Computed values

## Ru (space group No. 225), in shear on (001) along [110], other stresses relaxed
r²SCAN results
separation of the neighboring ruthenium atoms pulled apart most when sheared to 0% strain: 2.676 angstrom
separation of the neighboring ruthenium atoms pulled apart most when sheared to 1.4% strain: 2.690 angstrom
separation of the neighboring ruthenium atoms pulled apart most when sheared to 3.5% strain: 2.712 angstrom